Computed values

Task: estimate the hybrid DFT (HSE06) result for an N vacancy near the interface of pseudomorphic Al0.25Ga0.75N on GaN(0001) (1.6 Å into the Al0.25Ga0.75N from interface 2, the N face, (000-1), of GaN against Al0.25Ga0.75N, at a site bonded to 1 Al + 3 Ga) (remark: one site in one model; this method missed its lab check).
Answer: mass-weighted displacement ΔQ between charge states +3 and +1 7.6 amu^½ Å

Q: What does B3LYP-D4/C-PCM with no outer waters give for SnF2(OH)3(H2O)⁻ (aq) (octahedral, S = 0)?
A: The highest harmonic frequency is 3810 cm⁻¹.